Calculated properties

Q: What does HSE give for an O vacancy with added H near the interface of SiO2 on the polar faces of 4H-SiC (2.6 Å into the amorphous SiO2 from interface 1, the Si face, (0001), of 4H-SiC against SiO2) (remark: one site in one model; the passivant doesn't stay bonded at the defect)?
A: The total spin magnetic moment (q = +1) is 0.00 Bohr magnetons, the length of the shortest bond formed by the H atom, with Si, charge state +1 is 1.479 Å and the q_IAO(H), charge state +1 is -0.14 e.